Computed values

NiCuSnSb (Pmma) by DFT-r2SCAN -> formation energy -0.1 eV per atom
strontium monoaluminate (Pnma, No. 62) by DFT-r2SCAN -> formation energy -3.2 eV per atom; vs experiment: SrAl2O4 (P21): formation enthalpy -2338.9 kJ/mol (298 K)